Computed values

| formula | system | method | remark | ε(+2/+1) − E_VBM, Si0.75Ge0.25 [eV] | ε(+2/0) − E_VBM, Si0.75Ge0.25 [eV] | ε(+1/0) − E_VBM, Si0.75Ge0.25 [eV] |
|---|---|---|---|---|---|---|
| O vacancy near the interface of SiO2 on a Si0.75Ge0.25(001) layer strained to the Si lattice | 0.4 Å into the amorphous SiO2 from interface 1 | r2SCAN | one site in one model; one charge is only metastable; the same calculation in HSE06 missed its lab check | -0.29 | -1.59 | -2.89 |